First-principles data

| Compound | Symmetry | System | Theory | Remark | Result |
|---|---|---|---|---|---|
| adsorbate-free Ge(100) with buckled Ge-Ge dimers in a p(2×2) arrangement | - | C atom (in CH3Al; bonded to 3 H and Al) of the adsorbed product of the step AlMe2* → AlMe* + Me* (earlier: AlMe3 monomer dissociates at its bond to Me), coverage 0.78 per nm² | HSE06 ΔSCF on r²SCAN+rVV10 geometries | its lab check passed, but had no case like this; the product may have lower forms | core-level C 1s binding energy (from the vacuum level of the adsorbate-free surface, calibrated to one measured line) 288.23 eV |
| MoN | Pnma | interstitial Mg | r²SCAN | not checked against measurements; the perfect host can distort, which makes this less sure | solution energy (against bulk Mg) 7.21 eV |